Simulation summary

PtAgCu (space group I4mm) by HISS+SOC -> theoretical bandgap 0.00 eV
ZrTa3Si2 (space group Fmm2) by DFT-HSE06 -> theoretical bandgap 0.00 eV
W2SeS2Te (space group Cm), -1% uniaxial strain along [001] by vdW-DF-cx -> theoretical bandgap 0.62 eV
Hf2PdNi3Al2 (space group P-4m2) by LDA (VWN) -> theoretical bandgap 0.00 eV
CuC4N2H4Cl2 (space group C2/m), at 6 GPa by HSE06+D3(BJ) -> theoretical bandgap 2.59 eV
Mg2Cd4TeSSe4 (space group C2/m), -2.25% biaxial strain in the (001) plane by DFT-PBEsol -> theoretical bandgap 0.00 eV
Cs2PdBr4 (space group I4/mmm) by DSH -> theoretical bandgap 5.05 eV
Ru2Cu (space group P63/mmc) by DFT-r2SCAN -> theoretical bandgap 0.00 eV
AsSI (space group P3m1), on the lattice of SbSI by HSE06+D3 -> theoretical bandgap 1.86 eV
MgZn3Se2Te2 (space group P3m1), -1.2% biaxial strain in the (0001) plane by DFT-HSE06 -> theoretical bandgap 1.65 eV
InAlO3 (space group R-3) by TM -> theoretical bandgap 2.68 eV
CsScO2 (space group P4/nmm) by DFT-HSE06 -> theoretical bandgap 5.09 eV
Y3SeS2 (space group P-3m1) by GAM -> theoretical bandgap 0.00 eV
Fr2MnI6 (space group Fm-3m) by LAK -> theoretical bandgap 0.00 eV
BeO (space group I4/m), +4.5% biaxial strain in the (001) plane by r2SCAN50 -> theoretical bandgap 10.98 eV [experimental value: unstrained BeO (P63mc): band gap 10.6 eV]
LiCO3 (space group R-3c) by DFT-r2SCAN -> theoretical bandgap 0.00 eV